- (010) ordered Ge0.75Si0.25C surface (Cm, #8), 13.0 Å film: DFT-PBEsol surface energy 0.85 J/m²
- (110) Au5YLa4 surface (P4/mmm, #123), 7.8 Å film: DFT-r2SCAN surface energy 0.86 J/m²
- MnFe3Co2 (Cmmm), (010) surface, 17.9 Å film: DFT-r2SCAN surface energy 2.71 J/m²
- (10-11) Pd2V2C surface (R-3m, #166), 7.3 Å film: DFT-r2SCAN surface energy 2.00 J/m²
- ZrCoGe (Pnma), (001) surface, 7.1 Å film: PET-OMat-S (machine-learned potential) surface energy 2.10 J/m²
- (010) ZrScSr2O6 surface (P21/c, #14), 8.7 Å film: MACE-MPA-0 (machine-learned potential) surface energy 0.75 J/m²
- (010) Pt2BaAsSb surface (P21/m, #11), 6.9 Å film: WC (remark: doubtful: it includes the strain energy of another functional's geometry) surface energy 0.90 J/m²
- (110) PdPtZrMg surface (F-43m, #216), 6.9 Å film: PET-OMAD-S (machine-learned potential) surface energy 1.36 J/m²
- Mg4CuO5 (I4/mmm), (110) surface, 4.2 Å film: DFT-r2SCAN surface energy 0.97 J/m²
- YScCSe (R3m), (11-20) surface, 5.4 Å film: PET-OMat-S (machine-learned potential) surface energy 1.25 J/m²
- (100) SnZn2GeAs4 surface (I-4, #82), 14.4 Å film: BEEF-vdW (remark: doubtful: it includes the strain energy of another functional's geometry) surface energy 0.74 J/m²
- (100) K2SbBr5 surface (C2, #5), 11.8 Å film: DFT (LDA) (remark: doubtful: it includes the strain energy of another functional's geometry) surface energy 0.17 J/m²